Calculated properties

GeO<sub>2</sub> (germanium(IV) oxide) [P2<sub>1</sub>/c, monoclinic]; DFT (PBEsol); lowest optical phonon at the zone centre (negative if imaginary) 18.91 cm⁻¹